| formula | space group | functional | interband ε2 (0.5 eV) | interband ε2 (0.75 eV) | interband ε2 (1 eV) | interband ε2 (1.25 eV) | interband ε2 (1.5 eV) | interband ε2 (2 eV) |
|---|---|---|---|---|---|---|---|---|
| Tl2Ag2F7 | Cmmm | r²SCAN | 0.39 | 0.42 | 0.31 | 0.27 | 0.28 | 2.2 |